First-principles data

GaAs, V_As–C_As complex, charge +1, spin 1/2, about Cs symmetry, nucleus: Ga with 3 As at 2.44 to 2.45 Å, with the most spin
functional: DD-PBE0 on HSE06 geometries
remark: this charge is never the stable one; the isotropic part lacks core polarization
isotropic ⁶⁹Ga hyperfine coupling a: 552 MHz
axial ⁶⁹Ga hyperfine coupling b (A∥ = a + 2b): 60.3 MHz

beta-Ga₂O₃, Cd_Ga center, charge 0, spin 1/2, on the Ga site with 6 O at a mean 2.00 Å, about C1 symmetry, nucleus: Ga with 4 O at 1.82 to 1.88 Å, 1.88 Å from the atom with the most spin
functional: PBEsol on HSE06 geometries
remark: the isotropic part lacks core polarization
isotropic ⁶⁹Ga hyperfine coupling a: -39.7 MHz
axial ⁶⁹Ga hyperfine coupling b (A∥ = a + 2b): 1.50 MHz

wurtzite GaN in P63mc, As on N's site next to Be on Ga's site, charge 0, spin 1/2, about Cs symmetry, nucleus: Ga with 3 N at 1.92 to 1.94 Å and 1 As at 2.30 Å, 2.3 Å from the atom with the most spin, mean of 2 alike
functional: DFT-HSE06
remark: the isotropic part lacks core polarization
isotropic ⁶⁹Ga hyperfine coupling a: -33.0 MHz
axial ⁶⁹Ga hyperfine coupling b (A∥ = a + 2b): 5.59 MHz

InGaZnO₄ in P2/m, Co_Ga center, Ga and Zn ordered in rows, charge -1, spin 3/2, about Cs symmetry, nucleus: Ga with 5 O at 1.85 to 2.20 Å, 3.31 Å from the atom with the most spin, mean of 2 alike
functional: DD-PBE0 on HSE06 geometries
remark: the isotropic part lacks core polarization
isotropic ⁶⁹Ga hyperfine coupling a: 7.54 MHz
axial ⁶⁹Ga hyperfine coupling b (A∥ = a + 2b): 0.53 MHz

zinc-blende GaP in F-43m, O on P's site next to Te on P's site, charge +1, spin 1/2, about C1 symmetry, nucleus: Ga with 1 O at 1.95 Å, 2 P at 2.34 to 2.37 Å and 1 Te at 2.67 Å, 3.76 Å from the atom with the most spin
functional: PBEsol on HSE06 geometries
remark: this charge is never the stable one; the isotropic part lacks core polarization
isotropic ⁶⁹Ga hyperfine coupling a: 174 MHz
axial ⁶⁹Ga hyperfine coupling b (A∥ = a + 2b): 5.75 MHz

alpha-Al2O3 in R-3c, Ga on Al's site next to a vacancy of Al, charge -1, spin 1, about C1 symmetry, nucleus: Ga with 6 O at 1.81 to 2.19 Å, part of the defect, 6.56 Å from the atom with the most spin
functional: PBEsol on HSE06 geometries
remark: the isotropic part lacks core polarization
isotropic ⁶⁹Ga hyperfine coupling a: -4.57 MHz
axial ⁶⁹Ga hyperfine coupling b (A∥ = a + 2b): 0.48 MHz

monoclinic ZrO₂, Ga_Zr–C_O complex, charge 0, spin 1/2, on the O site with 3 Zr at a mean 2.09 Å, about C1 symmetry, nucleus: Ga with 3 O at 1.86 to 1.99 Å and 1 C at 1.92 Å, part of the defect, 1.92 Å from the atom with the most spin
functional: PBEsol on HSE06 geometries
remark: this charge is never the stable one; the isotropic part lacks core polarization
isotropic ⁶⁹Ga hyperfine coupling a: -130 MHz
axial ⁶⁹Ga hyperfine coupling b (A∥ = a + 2b): 5.51 MHz